Computed values

We ran r²SCAN on HSE06 geometries on Cl_O-Mg_Ga in beta-Ga2O3 (charge +1, spin 1/2, on the O site with 3 Ga at a mean 1.91 Å and the Ga site with 6 O at a mean 2.00 Å, about C1 symmetry, nucleus: Ga with 4 O at 1.81 to 1.92 Å, 1.92 Å from the atom with the most spin) and found that its quadrupole coupling eQVzz/h of ⁶⁹Ga is 26.1 MHz and its net spin on the atom (in its Voronoi cell) is -0.006 electrons. When Mn_Ga-Zn_Ga in wurtzite GaN (charge +1, spin 1, about Cs symmetry, nucleus: Ga with 4 N at 1.90 to 2.04 Å, 3.22 Å from the atom with the most spin, mean of 2 alike) is calculated with r²SCAN on HSE06 geometries, the quadrupole coupling eQVzz/h of ⁶⁹Ga is 26.9 MHz and the net spin on the atom (in its Voronoi cell) is 0.009 electrons.